Simulation summary

Within DFT-HSE06, a Ge vacancy near the interface of SiO2 on Ge(001) (4.9 Å into the Ge from interface 1, at a site bonded to 4 Ge) (remark: one site in one model; one charge is only metastable; a nearby site is lower; a lower state of another sort isn't counted; not converged with the cell's size; this method missed its lab check) is found to have a vertical level above valence band of Ge (charge -3 to -4) of 1.17 eV, a relaxation energy after the vertical transition (charge -3 to -4) of 0.18 eV, a vertical level above valence band of Ge (charge -4 to -3) of 0.92 eV, a relaxation energy after the vertical transition (charge -4 to -3) of 0.08 eV and a mass-weighted displacement ΔQ between the charge states (-3/-4) of 2.5 amu^½ Å.
a germanium vacancy (V_Ge) in the vicinity of the Ge(001)-HfO$_2$ interface (interface 1: upper (001) face of Ge next to HfO$_2$, distance into Ge: 7.5 Å, site coordination: 4 Ge) was studied in DFT-HSE06 (remark: one site in one model; one charge is only metastable; not converged with the cell's size; this method missed its lab check), where its vertical level above valence band of Ge (charge -2 to -3) equals 0.81 eV, its relaxation energy after the vertical transition (charge -2 to -3) equals 0.11 eV, its vertical level above valence band of Ge (charge -3 to -2) equals 0.58 eV, its relaxation energy after the vertical transition (charge -3 to -2) equals 0.11 eV and its mass-weighted displacement ΔQ between the charge states (-2/-3) equals 2.3 amu^½ Å.